Calculated properties

At the DFT-r2SCAN level, Dy2S3 (dysprosium(III) sulfide) in #62 (at 600 K) shows a median mean free path Λ of thermal energy carriers of 11 nm, a median speed of heat-carrying phonons of 2.3 km s⁻¹ and a median lifetime of heat-carrying phonons of 5.0 ps.

At the DFT-r2SCAN level, Ca2HfSnO6 in #14 (at 600 K) shows a median mean free path Λ of thermal energy carriers of 19 nm, a median speed of heat-carrying phonons of 3.3 km s⁻¹ and a median lifetime of heat-carrying phonons of 4.5 ps.

At the r2SCAN+rVV10 level, BaAu2GeS4 in #23 (at 300 K) shows a median mean free path Λ of thermal energy carriers of 14 nm, a median speed of heat-carrying phonons of 1.3 km s⁻¹ and a median lifetime of heat-carrying phonons of 11 ps.

At the DFT-r2SCAN level, Rb2Co3S4 in Ibam (at 300 K) shows a median mean free path Λ of thermal energy carriers of 16 nm, a median speed of heat-carrying phonons of 1.9 km s⁻¹ and a median lifetime of heat-carrying phonons of 7.9 ps.

According to DFT-r2SCAN, SrSbO2F in P21/m (at 300 K) has a median mean free path Λ of thermal energy carriers of 13 nm, a median speed of heat-carrying phonons of 2.3 km s⁻¹ and a median lifetime of heat-carrying phonons of 5.8 ps.

At the r2SCAN+U level, MgMn2O4 (magnesium manganite) in #141 (at 300 K) shows a median mean free path Λ of thermal energy carriers of 100 nm, a median speed of heat-carrying phonons of 3.9 km s⁻¹ and a median lifetime of heat-carrying phonons of 21 ps.

At the DFT-r2SCAN level, GaTaO4 (gallium tantalate) in #30 (at 600 K) shows a median mean free path Λ of thermal energy carriers of 14 nm, a median speed of heat-carrying phonons of 2.9 km s⁻¹ and a median lifetime of heat-carrying phonons of 4.1 ps.

According to DFT-r2SCAN, Sr2ZnReO6 in #87 (at 300 K) has a median mean free path Λ of thermal energy carriers of 2.3 nm, a median speed of heat-carrying phonons of 2.4 km s⁻¹ and a median lifetime of heat-carrying phonons of 1.5 ps.

According to r2SCAN+U, La3MoO7 in #19 (at 300 K) has a median mean free path Λ of thermal energy carriers of 23 nm, a median speed of heat-carrying phonons of 2.7 km s⁻¹ and a median lifetime of heat-carrying phonons of 7.8 ps.

At the r2SCAN+rVV10 level, Y3BiS6 in R-3 (at 600 K) shows a median mean free path Λ of thermal energy carriers of 42 nm, a median speed of heat-carrying phonons of 2.1 km s⁻¹ and a median lifetime of heat-carrying phonons of 14 ps.

At the DFT-r2SCAN level, monoclinic praseodymium scandium borate (at 300 K) shows a median mean free path Λ of thermal energy carriers of 7.0 nm, a median speed of heat-carrying phonons of 2.5 km s⁻¹ and a median lifetime of heat-carrying phonons of 3.1 ps.

At the r2SCAN+rVV10 level, SnBSe3 in #1 (at 600 K) shows a median mean free path Λ of thermal energy carriers of 16 nm, a median speed of heat-carrying phonons of 1.8 km s⁻¹ and a median lifetime of heat-carrying phonons of 8.1 ps.

According to r2SCAN+U, GaCrWO6 in P42nm (at 300 K) has a median mean free path Λ of thermal energy carriers of 71 nm, a median speed of heat-carrying phonons of 3.7 km s⁻¹ and a median lifetime of heat-carrying phonons of 19 ps.

At the DFT-r2SCAN level, chalcopyrite zinc silicon arsenide (at 300 K) shows a median mean free path Λ of thermal energy carriers of 260 nm, a median speed of heat-carrying phonons of 2.8 km s⁻¹ and a median lifetime of heat-carrying phonons of 75 ps.

At the DFT-r2SCAN level, AuScO2 in R-3m (at 300 K) shows a median mean free path Λ of thermal energy carriers of 42 nm, a median speed of heat-carrying phonons of 2.9 km s⁻¹ and a median lifetime of heat-carrying phonons of 14 ps.

At the r2SCAN+U level, MgNi2O3 in #164 (at 600 K) shows a median mean free path Λ of thermal energy carriers of 20 nm, a median speed of heat-carrying phonons of 4.0 km s⁻¹ and a median lifetime of heat-carrying phonons of 4.3 ps.

According to r2SCAN+U, MgCoSnO4 in #74 (at 300 K) has a median mean free path Λ of thermal energy carriers of 160 nm, a median speed of heat-carrying phonons of 3.7 km s⁻¹ and a median lifetime of heat-carrying phonons of 43 ps.

At the DFT-r2SCAN level, Li2MgGeO4 (lithium magnesium germanate) in #31 (at 300 K) shows a median mean free path Λ of thermal energy carriers of 53 nm, a median speed of heat-carrying phonons of 3.4 km s⁻¹ and a median lifetime of heat-carrying phonons of 15 ps.

At the r2SCAN+U level, V(CO3)2 (vanadium(IV) carbonate) in #14 (at 300 K) shows a median mean free path Λ of thermal energy carriers of 11 nm, a median speed of heat-carrying phonons of 3.2 km s⁻¹ and a median lifetime of heat-carrying phonons of 3.2 ps.

According to DFT-r2SCAN, La2Pt2O5 in #84 (at 300 K) has a median mean free path Λ of thermal energy carriers of 52 nm, a median speed of heat-carrying phonons of 2.4 km s⁻¹ and a median lifetime of heat-carrying phonons of 22 ps.

At the DFT-r2SCAN level, Mn2Co21B6 in #225 (at 300 K) shows a median mean free path Λ of thermal energy carriers of 24 nm, a median speed of heat-carrying phonons of 3.1 km s⁻¹ and a median lifetime of heat-carrying phonons of 8.2 ps.

According to DFT-r2SCAN, PtS2 (platinum disulfide) in #227 (at 300 K) has a median mean free path Λ of thermal energy carriers of 350 nm, a median speed of heat-carrying phonons of 2.3 km s⁻¹ and a median lifetime of heat-carrying phonons of 150 ps.

According to DFT-r2SCAN, LiCuO in #139 (at 300 K) has a median mean free path Λ of thermal energy carriers of 48 nm, a median speed of heat-carrying phonons of 2.6 km s⁻¹ and a median lifetime of heat-carrying phonons of 14 ps.

According to DFT-r2SCAN, KZn4SbO7 in #186 (at 600 K) has a median mean free path Λ of thermal energy carriers of 19 nm, a median speed of heat-carrying phonons of 2.9 km s⁻¹ and a median lifetime of heat-carrying phonons of 4.7 ps.